{"formula": "diffusion of the Cu self-interstitial in bulk θ-CuAl2", "xc": "RPBE", "remark": "the same calculation in r2SCAN missed its lab check", "migration barrier [eV]": 0.60}
{"formula": "NbN", "sg": "P-6m2", "case": "Ag diffusion by exchange with a vacancy, Nb-site substitutional–vacancy pair, vacancy also on the Nb site", "xc": "RPBE on r2SCAN geometries", "remark": "not checked against measurements; activation energies built on it missed their lab check", "migration barrier (within the (001) plane) [eV]": 2.56, "upper bound on the migration barrier (in all three dimensions) [eV]": 3.50, "top of the highest hop in which the guest moves (above the lowest guest-vacancy pair) [eV]": 1.36}
{"formula": "HfB2", "sg": "P6/mmm", "case": "Rh hopping between interstitial positions", "xc": "PBEsol on r2SCAN geometries", "remark": "not checked against measurements", "migration barrier (within the (001) plane) [eV]": 2.82, "upper bound on the migration barrier (in all three dimensions) [eV]": 3.53, "energy of the true interstitial above the lowest form, where it takes a host atom's site [eV]": 2.53, "migration barrier as a true interstitial, never resting on a host atom's site [eV]": 0.30}
{"formula": "MoP", "sg": "P-6m2", "case": "Mg diffusion by exchange with a vacancy, Mo-site substitutional–vacancy pair, vacancy also on the Mo site", "xc": "RPBE on r2SCAN geometries", "remark": "not checked against measurements; a structure wasn't relaxed in its final electronic state; a saddle isn't fully relaxed; activation energies built on it missed their lab check", "migration barrier (within the (001) plane) [eV]": 3.77, "upper bound on the migration barrier (in all three dimensions) [eV]": 5.16, "top of the highest hop in which the guest moves (above the lowest guest-vacancy pair) [eV]": 0.94}
{"formula": "Nb2N", "sg": "P-31m", "case": "Bi diffusion by exchange with a vacancy, Nb-site substitutional–vacancy pair, vacancy also on the Nb site", "xc": "RPBE on r2SCAN geometries", "remark": "not checked against measurements; activation energies built on it missed their lab check", "migration barrier (within the (001) plane) [eV]": 4.01, "upper bound on the migration barrier (in all three dimensions) [eV]": 4.42, "top of the highest hop in which the guest moves (above the lowest guest-vacancy pair) [eV]": 4.01}
{"formula": "Mo3Si", "sg": "Pm-3n", "case": "Ni diffusion by exchange with a vacancy, Mo-site substitutional–vacancy pair, vacancy also on the Mo site", "xc": "optB86b-vdW on r2SCAN geometries", "remark": "not checked against measurements; an upper bound; activation energies built on it missed their lab check", "migration barrier (in all three dimensions) [eV]": 1.96, "top of the highest hop in which the guest moves (above the lowest guest-vacancy pair) [eV]": 0.94}
{"formula": "HfC", "sg": "Fm-3m", "case": "Ag diffusion by exchange with a vacancy, Hf-site substitutional–vacancy pair, vacancy also on the Hf site", "xc": "r2SCAN", "remark": "not checked against measurements; an upper bound; a lower path may be missing; activation energies built on it missed their lab check", "migration barrier (in all three dimensions) [eV]": 6.21, "top of the highest hop in which the guest moves (above the lowest guest-vacancy pair) [eV]": 2.97}
{"formula": "Zr", "sg": "P63/mmc", "case": "Ga migration by the vacancy mechanism, on Zr's site, paired with a vacancy of Zr", "xc": "r2SCAN", "remark": "not checked against measurements", "migration barrier (within the (001) plane) [eV]": 0.95, "upper bound on the migration barrier (in all three dimensions) [eV]": 1.10, "top of the highest hop in which the guest moves (above the lowest guest-vacancy pair) [eV]": 0.95, "solute-vacancy binding energy (positive if they attract) [eV]": 0.05}
{"formula": "V2N", "sg": "P-31m", "case": "Sb diffusion by exchange with a vacancy, V-site substitutional–vacancy pair, vacancy also on the V site", "xc": "RPBE on r2SCAN geometries", "remark": "not checked against measurements; activation energies built on it missed their lab check", "migration barrier (along [001]) [eV]": 3.98, "upper bound on the migration barrier (in all three dimensions) [eV]": 4.07, "top of the highest hop in which the guest moves (above the lowest guest-vacancy pair) [eV]": 3.98}
{"formula": "diffusion of the pair of substitutional W and a vacancy on Si sites along the (113) twin boundary in C54 TiSi2", "case": "cell setting with a < b < c", "xc": "PBEsol", "remark": "not checked against measurements; a lower path may exist", "migration barrier (along [1-10]) [eV]": 0.89, "migration barrier in the easiest direction minus the bulk's [eV]": -0.19, "migration barrier in the easiest direction minus the bulk's, plus the segregation energy [eV]": -2.98}
{"formula": "diffusion of the pair of substitutional Mg and a vacancy on Si sites along the (112)[1-10] symmetric tilt grain boundary in C11b MoSi2", "xc": "PBEsol", "remark": "not checked against measurements", "migration barrier (along [1-10]) [eV]": 2.22, "migration barrier (along [11-1]) [eV]": 3.37, "migration barrier in the easiest direction minus the bulk's [eV]": 1.39, "migration barrier in the easiest direction minus the bulk's, plus the segregation energy [eV]": -1.05}
{"formula": "CoSi2", "sg": "Fm-3m", "case": "Ir migration by the vacancy mechanism, starting from Ir on Si's site and a vacancy of Si, whose lowest pair has Ir moved to Co's site", "xc": "optB86b-vdW on r2SCAN geometries", "remark": "not checked against measurements; an upper bound; a lower path may be missing; activation energies built on it missed their lab check", "migration barrier (in all three dimensions) [eV]": 1.95, "top of the highest hop in which the guest moves (above the lowest guest-vacancy pair) [eV]": 0.92}
{"formula": "Ni2Si", "sg": "Pnma", "case": "Rh diffusion by exchange with a vacancy, Ni sublattice, paired with V_Ni, lattice parameters b < a < c", "xc": "RPBE on r2SCAN geometries", "remark": "not checked against measurements; activation energies built on it missed their lab check", "migration barrier (along [010]) [eV]": 1.11, "upper bound on the migration barrier (within the (100) plane) [eV]": 1.67, "upper bound on the migration barrier (in all three dimensions) [eV]": 1.80, "top of the highest hop in which the guest moves (above the lowest guest-vacancy pair) [eV]": 1.06}
{"formula": "Ti3SiC2", "sg": "P63/mmc", "case": "Zn diffusion by exchange with a vacancy, Si-site substitutional–vacancy pair, vacancy also on the Si site", "xc": "RPBE on r2SCAN geometries", "remark": "not checked against measurements; activation energies built on it missed their lab check", "migration barrier (within the (001) plane) [eV]": 0.78, "top of the highest hop in which the guest moves (above the lowest guest-vacancy pair) [eV]": 0.78}
{"formula": "RhAl", "sg": "Pm-3m", "case": "Na diffusion by exchange with a vacancy, Al-site substitutional–vacancy pair, vacancy also on the Al site", "xc": "r2SCAN", "remark": "not checked against measurements; an upper bound; activation energies built on it missed their lab check", "migration barrier (in all three dimensions) [eV]": 2.14, "top of the highest hop in which the guest moves (above the lowest guest-vacancy pair) [eV]": 1.63}
{"formula": "MoC", "sg": "P-6m2", "case": "Ag migration by the vacancy mechanism, on Mo's site, paired with a vacancy of Mo", "xc": "r2SCAN", "remark": "not checked against measurements; activation energies built on it missed their lab check", "migration barrier (within the (001) plane) [eV]": 3.43, "upper bound on the migration barrier (in all three dimensions) [eV]": 3.67, "top of the highest hop in which the guest moves (above the lowest guest-vacancy pair) [eV]": 2.52}
{"formula": "ZnTe", "case": "F hopping between interstitial positions, path: the lowest for long-range travel, charge -1", "xc": "HSE06", "remark": "not checked against measurements", "migration barrier [eV]": 0.88, "migration volume (positive if pressure raises the barrier) [Å³]": -1.1, "slope of the migration barrier with tensile biaxial strain in the (001) plane (minimum over orientations) [meV/%]": -54, "slope of the migration barrier with tensile biaxial strain in the (001) plane (maximum over orientations) [meV/%]": 32, "slope of the migration barrier with tensile strain under uniaxial stress along [110] (minimum over orientations) [meV/%]": -71, "slope of the migration barrier with tensile strain under uniaxial stress along [110] (maximum over orientations) [meV/%]": 18}
{"formula": "diffusion of the pair of substitutional Si and a vacancy on Ni sites along the Σ7 (321)[-111] symmetric tilt grain boundary in CsCl-type NiAl", "xc": "RPBE", "remark": "not checked against measurements; a path might leave an antisite behind", "migration barrier (along [-111]) [eV]": 1.78, "migration barrier (along [1-45]) [eV]": 2.10}
{"formula": "VN", "sg": "P-6m2", "case": "Mn diffusion by exchange with a vacancy, V-site substitutional–vacancy pair, vacancy also on the V site", "xc": "r2SCAN", "remark": "not checked against measurements; activation energies built on it missed their lab check", "migration barrier (within the (001) plane) [eV]": 2.36, "upper bound on the migration barrier (in all three dimensions) [eV]": 2.67, "top of the highest hop in which the guest moves (above the lowest guest-vacancy pair) [eV]": 1.73}
{"formula": "Ni2Al3", "sg": "P-3m1", "case": "Fe diffusion by exchange with a vacancy, Ni-site substitutional–vacancy pair, vacancy also on the Ni site", "xc": "PBEsol on r2SCAN geometries", "remark": "not checked against measurements; the whole cell distorts, so it may depend on the cell's size; activation energies built on it missed their lab check", "migration barrier (within the (001) plane) [eV]": 2.83, "upper bound on the migration barrier (in all three dimensions) [eV]": 2.83, "top of the highest hop in which the guest moves (above the lowest guest-vacancy pair) [eV]": 2.83}
{"formula": "OsAl", "sg": "Pm-3m", "case": "Ag migration by the vacancy mechanism, on Os's site, paired with a vacancy of Os", "xc": "PBEsol on r2SCAN geometries", "remark": "not checked against measurements; an upper bound; activation energies built on it missed their lab check", "migration barrier (in all three dimensions) [eV]": 3.17, "top of the highest hop in which the guest moves (above the lowest guest-vacancy pair) [eV]": 1.90}
{"formula": "Al", "sg": "Fm-3m", "case": "Ag diffusion by exchange with a vacancy, Al-site substitutional–vacancy pair, vacancy also on the Al site", "xc": "optB86b-vdW on r2SCAN geometries", "remark": "not checked against measurements", "migration barrier (in all three dimensions) [eV]": 0.53, "top of the highest hop in which the guest moves (above the lowest guest-vacancy pair) [eV]": 0.45, "solute-vacancy binding energy (positive if they attract) [eV]": 0.01}
{"formula": "CuAu-I ordered InGaAs2", "sg": "P-4m2", "case": "Pt hopping between interstitial positions, an ordered alloy, path: the lowest for long-range travel, charge 0", "xc": "HSE06", "remark": "not checked against measurements", "migration barrier [eV]": 0.66}
{"formula": "NbSi2", "sg": "P6222", "case": "Ni diffusion by exchange with a vacancy, Nb-site substitutional–vacancy pair, vacancy also on the Nb site", "xc": "PBEsol on r2SCAN geometries", "remark": "not checked against measurements; an upper bound; activation energies built on it missed their lab check", "migration barrier (along [001]) [eV]": 4.61, "upper bound on the migration barrier (in all three dimensions) [eV]": 4.77, "top of the highest hop in which the guest moves (above the lowest guest-vacancy pair) [eV]": 2.65}